Computed values

Task: estimate the GGA-PBEsol result for random substitution of nickel by ruthenium in NiSi [Pnma] (6.2 per 100 lattice sites, or 12% of the Ni sites) (remark: a cell changed shape, which a film might not allow).
Answer: density of states at the Fermi level 0.27 states/(eV atom)

Task: estimate the r²SCAN result for an oxygen interstitial in Nb4N3 [I4/mmm] (another low site, O next to 6 Nb, 2.07 Å from the nearest ideal Nb site) (remark: rough, from a coarse k-mesh).
Answer: relaxation volume 4.0 Å³

Task: estimate the RPBE//r2SCAN+rVV10 result for the reaction 1/2 F2(g) → F(surface) on initially bare W(100), after adsorbing 7.5 F per nm² (0.80 nm² cell) (remark: r2SCAN+rVV10 missed its lab check; r2SCAN+rVV10's magnetism here may be an artefact).
Answer: mean reaction energy (from zero up to this coverage) -4.32 eV and mean reaction energy (from 5.0 per nm² up to this coverage) -4.34 eV

Q: What does r2SCAN+rVV10 give for the band of the O-H stretch of weakly hydrogen-bonded OH bonded to Si (2 modes per cell) at the reacting site after the step O-H* + HfCl4 → O-HfCl3* + HCl on Si0.5Ge0.5(100) with OH at each dimer's Si site and H at its Ge site, arranged on alternate sides of the dimer row (1.2 nm² cell) (remark: one random arrangement of the alloy; the product may have lower forms)?
A: The harmonic wavenumber (intensity-weighted mean) is 3762 cm-1 and the harmonic wavenumber with D in place of H is 2740 cm-1.